Calculations on the reaction SiH3CH2CHCH2* → SiH2CH2CHCH2* + H* on Si-terminated CoSi2(111) with harmonic transition-state theory on rev-vdW-DF2 (remark: this method missed its lab check on barriers) yield a decadic logarithm of the forward rate coefficient in s⁻¹ at 200 °C of 7.1, a decadic logarithm of the forward rate coefficient in s⁻¹ at 300 °C of 7.9, a decadic logarithm of the forward rate coefficient in s⁻¹ at 400 °C of 8.5, a log10 of the reverse rate coefficient in s⁻¹ per surface site at 300 °C, for unit coverages of the reacting species of -0.1 and a log₁₀ of the surface reaction probability per collision from the gas phase at 300 °C of -4.3.
With harmonic transition-state theory on rev-vdW-DF2, we obtain for CH2CHC* dissociation to CHCHC* and H* on Mo/Si-terminated t-MoSi2(110) (remark: this method missed its lab check on barriers) a decadic logarithm of the forward rate coefficient in s⁻¹ at 200 °C of 3.4, a decadic logarithm of the forward rate coefficient in s⁻¹ at 300 °C of 5.0, a decadic logarithm of the forward rate coefficient in s⁻¹ at 400 °C of 6.2 and a log10 of the reverse rate coefficient in s⁻¹ per surface site at 300 °C, for unit coverages of the reacting species of 4.5.
Calculations on scission of surface-bound CH3CH into surface-bound CH3 and CH on the N/Ti termination of TiN(100) with harmonic transition-state theory on r²SCAN+rVV10//rev-vdW-DF2 (remark: the same calculation in rev-vdW-DF2 missed its lab check on barriers) yield a decadic logarithm of the forward rate coefficient in s⁻¹ at 200 °C of -0.7, a decadic logarithm of the forward rate coefficient in s⁻¹ at 300 °C of 1.8, a decadic logarithm of the forward rate coefficient in s⁻¹ at 400 °C of 3.5 and a log10 of the reverse rate coefficient in s⁻¹ per surface site at 300 °C, for unit coverages of the reacting species of 3.6.
Calculations on CH2CCHC* → CHCCHC* + H* on Ru(0001) with harmonic transition-state theory on r²SCAN+rVV10//rev-vdW-DF2 (remark: the same calculation in rev-vdW-DF2 missed its lab check on barriers) yield a decadic logarithm of the forward rate coefficient in s⁻¹ at 200 °C of 10.1, a decadic logarithm of the forward rate coefficient in s⁻¹ at 300 °C of 10.7, a decadic logarithm of the forward rate coefficient in s⁻¹ at 400 °C of 11.1 and a log10 of the reverse rate coefficient in s⁻¹ per surface site at 300 °C, for unit coverages of the reacting species of 6.4.
Calculations on the reaction Al(dmap)(CH3)2* → Al(dmap)(CH3)* + CH3* on Cu(111) (dmap: 1-dimethylamino-2-propoxide) with harmonic transition-state theory on optB88-vdW//rev-vdW-DF2 (remark: the same calculation in rev-vdW-DF2 missed its lab check on barriers) yield a decadic logarithm of the forward rate coefficient in s⁻¹ at 200 °C of 5.0, a decadic logarithm of the forward rate coefficient in s⁻¹ at 300 °C of 6.2, a decadic logarithm of the forward rate coefficient in s⁻¹ at 400 °C of 7.0, a log10 of the reverse rate coefficient in s⁻¹ per surface site at 300 °C, for unit coverages of the reacting species of 8.2 and a log₁₀ of the surface reaction probability per collision from the gas phase at 300 °C of -2.1.
Calculations on the reaction MoBr* → Mo* + Br* on Mo/N-terminated β-Mo2N(001) with harmonic transition-state theory on RPBE//rev-vdW-DF2 yield a decadic logarithm of the forward rate coefficient in s⁻¹ at 200 °C of 5.6, a decadic logarithm of the forward rate coefficient in s⁻¹ at 300 °C of 6.8, a decadic logarithm of the forward rate coefficient in s⁻¹ at 400 °C of 7.6 and a log10 of the reverse rate coefficient in s⁻¹ per surface site at 300 °C, for unit coverages of the reacting species of 11.5.
Calculations on CH2N* → CH2* + N* on Mo(321) with harmonic transition-state theory on rev-vdW-DF2 (remark: this method missed its lab check on barriers) yield a decadic logarithm of the forward rate coefficient in s⁻¹ at 200 °C of 6.9, a decadic logarithm of the forward rate coefficient in s⁻¹ at 300 °C of 8.0, a decadic logarithm of the forward rate coefficient in s⁻¹ at 400 °C of 8.8 and a log10 of the reverse rate coefficient in s⁻¹ per surface site at 300 °C, for unit coverages of the reacting species of 5.1.
Calculations on CH2CHCHCH* → CH2CHCHC* + H* on Rh(111) with harmonic transition-state theory on optB88-vdW//rev-vdW-DF2 (remark: the same calculation in rev-vdW-DF2 missed its lab check on barriers) yield a decadic logarithm of the forward rate coefficient in s⁻¹ at 200 °C of 9.2, a decadic logarithm of the forward rate coefficient in s⁻¹ at 300 °C of 9.9, a decadic logarithm of the forward rate coefficient in s⁻¹ at 400 °C of 10.4 and a log10 of the reverse rate coefficient in s⁻¹ per surface site at 300 °C, for unit coverages of the reacting species of 8.2.
Calculations on CH3C(CH2)OH* → CH3C(CH)OH* + H* on Al/Rh-terminated RhAl(110) with harmonic transition-state theory on RPBE//rev-vdW-DF2 yield a decadic logarithm of the forward rate coefficient in s⁻¹ at 200 °C of 8.1, a decadic logarithm of the forward rate coefficient in s⁻¹ at 300 °C of 8.9, a decadic logarithm of the forward rate coefficient in s⁻¹ at 400 °C of 9.5, a log10 of the reverse rate coefficient in s⁻¹ per surface site at 300 °C, for unit coverages of the reacting species of 8.2 and a log₁₀ of the surface reaction probability per collision from the gas phase at 300 °C of -9.0.
With harmonic transition-state theory on rev-vdW-DF2, we obtain for the elementary step *CH3CH → *CH2CH + *H on the Ni/Si-terminated (010) facet of NiSi in the cell setting with b < a < c (remark: this method missed its lab check on barriers; the barrier may be too low, as DFT didn't follow the whole path) a decadic logarithm of the forward rate coefficient in s⁻¹ at 200 °C of 2.0, a decadic logarithm of the forward rate coefficient in s⁻¹ at 300 °C of 3.8, a decadic logarithm of the forward rate coefficient in s⁻¹ at 400 °C of 5.0 and a log10 of the reverse rate coefficient in s⁻¹ per surface site at 300 °C, for unit coverages of the reacting species of 4.3.
Calculations on Al(C2H5)3(ads) + TiCl4(ads) → Al(C2H5)3Cl(ads) + TiCl3(ads) on Al-terminated γ-TiAl(110) with harmonic transition-state theory on optB88-vdW//rev-vdW-DF2 (remark: the same calculation in rev-vdW-DF2 missed its lab check on barriers) yield a log10 k_fwd (s⁻¹ per site, unit coverages) at 200 °C of 3.1, a log10 k_fwd (s⁻¹ per site, unit coverages) at 300 °C of 5.0, a log10 k_fwd (s⁻¹ per site, unit coverages) at 400 °C of 6.3 and a log10 of the reverse rate coefficient in s⁻¹ per surface site at 300 °C, for unit coverages of the reacting species of 6.1.
Calculations on AlH2(CH3)* dissociation to AlH2* + CH3* on Al3Ta(110)-Al with harmonic transition-state theory on optB88-vdW//rev-vdW-DF2 (remark: the same calculation in rev-vdW-DF2 missed its lab check on barriers) yield a decadic logarithm of the forward rate coefficient in s⁻¹ at 200 °C of 3.7, a decadic logarithm of the forward rate coefficient in s⁻¹ at 300 °C of 5.3, a decadic logarithm of the forward rate coefficient in s⁻¹ at 400 °C of 6.5, a log10 of the reverse rate coefficient in s⁻¹ per surface site at 300 °C, for unit coverages of the reacting species of 11.0 and a log₁₀ of the surface reaction probability per collision from the gas phase at 300 °C of 0.0.
With harmonic transition-state theory on optB88-vdW//rev-vdW-DF2, we obtain for the surface step BH3* + Cl* → BH2* + HCl* on the (111) face of iridium (remark: the same calculation in rev-vdW-DF2 missed its lab check on barriers; only an estimate, as no saddle converged) a log10 k_fwd (s⁻¹ per site, unit coverages) at 200 °C of 2.8, a log10 k_fwd (s⁻¹ per site, unit coverages) at 300 °C of 4.7, a log10 k_fwd (s⁻¹ per site, unit coverages) at 400 °C of 6.1 and a log10 of the reverse rate coefficient in s⁻¹ per surface site at 300 °C, for unit coverages of the reacting species of 12.3.
Calculations on CH2NH2* dissociation to CH2* + NH2* on RuAl(100)-Al with harmonic transition-state theory on rev-vdW-DF2 (remark: this method missed its lab check on barriers; a stray imaginary mode, so a lower structure may lie near) yield a decadic logarithm of the forward rate coefficient in s⁻¹ at 200 °C of 1.7, a decadic logarithm of the forward rate coefficient in s⁻¹ at 300 °C of 4.2, a decadic logarithm of the forward rate coefficient in s⁻¹ at 400 °C of 5.9 and a log10 of the reverse rate coefficient in s⁻¹ per surface site at 300 °C, for unit coverages of the reacting species of 1.7.
Calculations on splitting of Zn(C2H5)F* into co-products ZnF* and C2H5* on the (110) face of tungsten with harmonic transition-state theory on RPBE//rev-vdW-DF2 (remark: an adsorbate has partly split; no saddle, as the path falls straight to the products; further bonds break past the saddle) yield a decadic logarithm of the forward rate coefficient in s⁻¹ at 200 °C of 5.9, a decadic logarithm of the forward rate coefficient in s⁻¹ at 300 °C of 6.8 and a decadic logarithm of the forward rate coefficient in s⁻¹ at 400 °C of 7.4.
Calculations on the Ta(NH3)F5*-to-Ta(NH2)(HF)F4* step on an ε-TaN(10-11) slab terminated by N atoms with harmonic transition-state theory on r²SCAN+rVV10//rev-vdW-DF2 (remark: the same calculation in rev-vdW-DF2 missed its lab check on barriers; the barrier may be far too high, as the path may not begin at the reactant's lowest pose; only an estimate, as no saddle converged) yield a decadic logarithm of the forward rate coefficient in s⁻¹ at 200 °C of -14.4, a decadic logarithm of the forward rate coefficient in s⁻¹ at 300 °C of -9.5, a decadic logarithm of the forward rate coefficient in s⁻¹ at 400 °C of -6.1 and a log10 kb(300 °C) in s⁻¹, backward reaction of 0.2.
Calculations on the elementary step SiFI3* → SiI3* + F* on the Si-terminated (011) surface of PtSi (axes b < a < c) with harmonic transition-state theory on optB88-vdW//rev-vdW-DF2 (remark: the same calculation in rev-vdW-DF2 missed its lab check on barriers; a pose with a barely broken bond is lower; the path may rise further; only an estimate, as no saddle converged; further bonds break past the saddle) yield a decadic logarithm of the forward rate coefficient in s⁻¹ at 200 °C of 10.8, a decadic logarithm of the forward rate coefficient in s⁻¹ at 300 °C of 11.2, a decadic logarithm of the forward rate coefficient in s⁻¹ at 400 °C of 11.4 and a log10 of the reverse rate coefficient in s⁻¹ per surface site at 300 °C, for unit coverages of the reacting species of -1.5.
Calculations on COH* → OH* + C* on Al/Co-terminated CoAl(110) with harmonic transition-state theory on r²SCAN+rVV10//rev-vdW-DF2 (remark: the same calculation in rev-vdW-DF2 missed its lab check on barriers; the slab's lower magnetic state isn't used) yield a decadic logarithm of the forward rate coefficient in s⁻¹ at 200 °C of 1.3, a decadic logarithm of the forward rate coefficient in s⁻¹ at 300 °C of 3.3, a decadic logarithm of the forward rate coefficient in s⁻¹ at 400 °C of 4.7 and a log10 of the reverse rate coefficient in s⁻¹ per surface site at 300 °C, for unit coverages of the reacting species of -0.2.
With harmonic transition-state theory on RPBE//rev-vdW-DF2, we obtain for the reaction AlH(iPr-amd)* → AlH* + iPr-amd* on Al/Ni-terminated NiAl(110) (iPr-amd: N,N'-diisopropylacetamidinate) (remark: the saddle has no imaginary mode on a rigid slab) a decadic logarithm of the forward rate coefficient in s⁻¹ at 200 °C of -15.1, a decadic logarithm of the forward rate coefficient in s⁻¹ at 300 °C of -10.5, a decadic logarithm of the forward rate coefficient in s⁻¹ at 400 °C of -7.3 and a log10 of the reverse rate coefficient in s⁻¹ per surface site at 300 °C, for unit coverages of the reacting species of 3.7.
With harmonic transition-state theory on optB88-vdW//rev-vdW-DF2, we obtain for Al–Cl bond cleavage in Al(N(CH3)2)3Cl* to give Al(N(CH3)2)3* and Cl* on the Al-terminated (110) surface of Al3Ti (remark: the same calculation in rev-vdW-DF2 missed its lab check on barriers) a decadic logarithm of the forward rate coefficient in s⁻¹ at 200 °C of 5.4, a decadic logarithm of the forward rate coefficient in s⁻¹ at 300 °C of 6.9, a decadic logarithm of the forward rate coefficient in s⁻¹ at 400 °C of 8.0 and a log10 of the reverse rate coefficient in s⁻¹ per surface site at 300 °C, for unit coverages of the reacting species of 4.7.
Calculations on the reaction WBr4* → WBr3* + Br* on Si-terminated tetragonal WSi2(112) with harmonic transition-state theory on RPBE//rev-vdW-DF2 (remark: the surface itself rearranges; the saddle has no imaginary mode on a rigid slab; the saddle is mainly another motion than the bond's breaking; further bonds break past the saddle) yield a decadic logarithm of the forward rate coefficient in s⁻¹ at 200 °C of 11.8, a decadic logarithm of the forward rate coefficient in s⁻¹ at 300 °C of 11.9 and a decadic logarithm of the forward rate coefficient in s⁻¹ at 400 °C of 12.0.
Calculations on CH4* → CH3* + H* on Al/Sc-terminated Al3Sc(111) with harmonic transition-state theory on rev-vdW-DF2 (remark: this method missed its lab check on barriers) yield a decadic logarithm of the forward rate coefficient in s⁻¹ at 200 °C of -1.0, a decadic logarithm of the forward rate coefficient in s⁻¹ at 300 °C of 1.2, a decadic logarithm of the forward rate coefficient in s⁻¹ at 400 °C of 2.7, a log10 of the reverse rate coefficient in s⁻¹ per surface site at 300 °C, for unit coverages of the reacting species of 2.8 and a log₁₀ of the surface reaction probability per collision from the gas phase at 300 °C of -10.5.
With harmonic transition-state theory on RPBE//rev-vdW-DF2, we obtain for Rh(CH2CHCH2)(CO)* → Rh(CO)* + CH2CHCH2* over the Si-terminated (011) facet of RhSi (MnP-type structure, b < a < c) (remark: only an estimate, as no saddle converged) a decadic logarithm of the forward rate coefficient in s⁻¹ at 200 °C of 8.9, a decadic logarithm of the forward rate coefficient in s⁻¹ at 300 °C of 9.6, a decadic logarithm of the forward rate coefficient in s⁻¹ at 400 °C of 10.1 and a log10 of the reverse rate coefficient in s⁻¹ per surface site at 300 °C, for unit coverages of the reacting species of 11.2.
With harmonic transition-state theory on RPBE//rev-vdW-DF2, we obtain for CH3I(a) → CH3(a) + I(a) on the Si-terminated (10-12) face of NbSi2 a decadic logarithm of the forward rate coefficient in s⁻¹ at 200 °C of 3.7, a decadic logarithm of the forward rate coefficient in s⁻¹ at 300 °C of 5.3, a decadic logarithm of the forward rate coefficient in s⁻¹ at 400 °C of 6.4, a log10 of the reverse rate coefficient in s⁻¹ per surface site at 300 °C, for unit coverages of the reacting species of -7.3 and a log₁₀ of the surface reaction probability per collision from the gas phase at 300 °C of -9.8.